Computed values

Within GGA-PBEsol, a (110)-oriented surface of thortveitite-type cadmium pyrovanadate (16.3 Å film) is found to have an ionization potential of 7.18 eV.
A (11-20)-oriented surface of rhombohedral ordered Cd<sub>0.5</sub>Zn<sub>0.5</sub>S [R3m, no. 160] (4.0 Å film) was studied in HSE06@PBE, where its ionization potential equals 6.86 eV.
A (001)-oriented surface of B1 magnesium monosulfide (13.1 Å film) was studied in HSE06@PBE, where its ionization potential equals 6.20 eV.
As measured, CsI (Pm-3m) has an ionisation energy of 6.45 eV (photoelectric threshold). Within HSE06@PBE, a (110)-oriented surface of cubic CsI (caesium iodide) [Fm-3m, no. 225] (13.9 Å film) is found to have an ionization potential of 5.79 eV.
Within LDA, a (11-20)-oriented surface of rhombohedral ordered Ga<sub>0.5</sub>Al<sub>0.5</sub>Sb<sub>0.5</sub>As<sub>0.5</sub> [R3m, no. 160] (8.3 Å film) is found to have an ionization potential of 4.99 eV.
Within GGA-PBEsol, a (101) slab of BaZn<sub>2</sub>As<sub>2</sub> (about 8 Å thick (on the ordered crystal's own axes), with P for the outermost As) is found to have an ionization potential of 4.48 eV.
A (100)-oriented surface of orthorhombic In<sub>2</sub>AlAs<sub>3</sub> [Imm2, no. 44] (4.2 Å film) was studied in GGA-PBEsol, where its ionization potential equals 5.28 eV.
Within PW91, an isolated sheet of rhombohedral GeBi<sub>2</sub>Te<sub>4</sub> [R3m, no. 160] (1 layer) (remark: doubtful) is found to have an ionization potential of 5.33 eV.
An isolated sheet of tetragonal CdTeMoO<sub>6</sub> [P-42<sub>1</sub>m, no. 113] (2 layers) was studied in r2SCAN+rVV10, where its ionization potential equals 8.29 eV.
The (11-20) surface of B2AsSb [R3m] (8.9 Å film) was studied in HSE06@PBE, where its ionization potential equals 5.14 eV.
A sheet of AsSbSTe2 (under +1.6% of biaxial strain in its plane) was studied in LDA (remark: doubtful), where its ionization potential equals 6.00 eV.
A (11-20)-oriented surface of trigonal K<sub>2</sub>PtSi<sub>2</sub> [P-3m1, no. 164] (11.5 Å film) was studied in revPBE, where its ionization potential equals 3.30 eV.
Within PBE+D3, a (010)-oriented surface of orthorhombic ordered In<sub>0.5</sub>Al<sub>0.5</sub>N [Pna2<sub>1</sub>, no. 33] (13.3 Å film) is found to have an ionization potential of 5.58 eV.
Within PBE0@PBE, a sheet of In3GaSe4 is found to have an ionization potential of 6.75 eV.
Within PBE+D3, a (010)-oriented surface of monoclinic ordered Ga<sub>0.5</sub>Al<sub>0.5</sub>N [Cm, no. 8] (6.3 Å film) is found to have an ionization potential of 5.77 eV.
Within GGA-PBE, an isolated sheet of hexagonal BAs (boron monoarsenide) [P6<sub>3</sub>/mmc, no. 194] (2 layers) is found to have an ionization potential of 4.85 eV.
In the lab, SiO2 (amorphous) shows an ionisation energy of 9.4 eV. The (110) surface of beta-cristobalite SiO2 [I-42d] (8.8 Å film) was studied in rSCAN, where its ionization potential equals 8.57 eV.
A (11-20)-oriented surface of rhombohedral Al<sub>2</sub>CTe [R3m, no. 160] (5.5 Å film) was studied in GGA-PBE, where its ionization potential equals 4.36 eV.
Within GGA-PBE, a (11-20)-oriented surface of trigonal ordered MgS<sub>0.5</sub>Se<sub>0.5</sub> [P3m1, no. 156] (8.3 Å film) is found to have an ionization potential of 6.37 eV.
Within PBE+D3, a (11-20)-oriented surface of rhombohedral ordered Mg<sub>0.5</sub>Zn<sub>0.5</sub>O [R-3m, no. 166] (4.5 Å film) is found to have an ionization potential of 4.49 eV.
Within GGA-PBE, an isolated sheet of AlIn<sub>5</sub>Se<sub>6</sub> (remark: doubtful) is found to have an ionization potential of 5.86 eV.
A (11-20)-oriented surface of CuPt-ordered GaP<sub>0.5</sub>As<sub>0.5</sub> (11.8 Å film) was studied in GGA-PBE, where its ionization potential equals 5.12 eV.
A (10-10)-oriented surface of 4H-carborundum [P6<sub>3</sub>mc, no. 186] (8.0 Å film, hydrogen-capped) was studied in MS2, where its ionization potential equals 5.32 eV.
An isolated sheet of HgGeBrCl<sub>5</sub> was studied in LDA (remark: doubtful), where its ionization potential equals 7.29 eV.
Within SCAN, a (11-20)-oriented surface of trigonal C<sub>2</sub>Si [P3m1, no. 156] (5.9 Å film) is found to have an ionization potential of 5.20 eV.
Within PW91, a (11-20)-oriented surface of rhombohedral ordered In<sub>0.2</sub>Ga<sub>0.2</sub>Al<sub>0.6</sub>As [R3m, no. 160] (6.2 Å film) is found to have an ionization potential of 5.18 eV.
An isolated sheet of rhombohedral MoSeTe [R3m, no. 160] (3 layers) was studied in MS2 (remark: doubtful), where its ionization potential equals 5.63 eV.
Within PBE+D3(BJ), the (100) surface of rutile GeO2 [P42/mnm] (6.6 Å film) is found to have an ionization potential of 8.46 eV.
Within GGA-PBE, the (11-20) surface of Al2O3 [R-3] (9.6 Å film) is found to have an ionization potential of 7.30 eV.
As measured, SrF2 (Fm-3m) has an ionisation energy of 10.96 eV (printed as work function, counted from valence band top). Within GGA-PBEsol, a (111)-oriented surface of cubic strontium difluoride (13.3 Å film) is found to have an ionization potential of 7.75 eV.
Within LDA, a (10-11)-oriented surface of hexagonal Ta<sub>2</sub>VN<sub>3</sub> [P-62m, no. 189] (4.8 Å film) is found to have an ionization potential of 4.33 eV.
An isolated sheet of 3R-MoSSe [R3m, no. 160] (2 layers) was studied in PBE+D3(BJ) (remark: doubtful), where its ionization potential equals 5.75 eV.